Simulation summary

vdW-DF-cx gives Pb3VPO8 (R3m) a harmonic mean of the directional hole effective masses of 1.797 m₀. DFT-PBEsol predicts that TaNb2C3 (Immm) has an atomic volume of 11 A^3/atom. MACE-MPA-0 (machine-learned potential) gives TiSiC$_{2}$ (P6$_{3}$mc) a Voigt–Reuss–Hill shear modulus of 60.18 GPa, a VRH Young's modulus of 161.2 GPa, a stiffness matrix element C11 of 277.9 GPa, a stiffness matrix element C12 of 167.9 GPa, a stiffness matrix element C13 of 96.16 GPa and a stiffness matrix element C33 of 248.8 GPa. PBEsol+U gives BaCaTi$_{2}$O$_{6}$ (P4mm) an atomic volume of 12 A^3/atom. MACE-MPA-0 (machine-learned potential) gives MoNiSi (F-43m) (on the lattice of NbNiSi) a bulk modulus B of 169 GPa. DFT (LDA) gives Ti$_{8}$C$_{5}$ (R-3m) (+1% biaxial strain in the (11-20) plane) a DOS near E$_{F}$ (about ±0.4 eV) of 0.524 states/eV per atom. DFT-PBE predicts that AuCuSnBi (P3m1) (+2% biaxial strain in the (11-20) plane, other dimensions held) (remark: without LO-TO splitting) has a maximum zone-center phonon frequency (no LO-TO splitting) of 156 1/cm. DFT-PBE gives La2In (P63/mmc) (+3% biaxial strain in the (0001) plane, other dimensions held) a DOS near E$_{F}$ (about ±0.2 eV) of 1.689 states/eV per atom. DFT-PBEsol predicts that Pb$_{2}$HfTiO$_{6}$ (P4mm) (+1.6% biaxial strain in the (110) plane, other dimensions held) has a mean nearest-neighbour (NN) spacing of 2.049 angstrom, a smallest first-neighbour distance of lead of 2.527 angstrom and a distance from Pb to its farthest first-shell neighbor of 2.898 angstrom. DFT (LDA) predicts that VNiSi (F-43m) (+4.5% biaxial strain in the (111) plane, other dimensions held) has a calculated E$_{g}$ of 0.0 eV. DFT-PBE gives BaFeRhSi$_{9}$ (C2/c) a largest local spin magnetic moment μ$_{spin}$ of 0.000 μB. DFT-HSE06 predicts that AgAlO2 (P63/mmc) (at 8 GPa) has a calculated direct gap E$_{g}$,dir of 4.136 eV.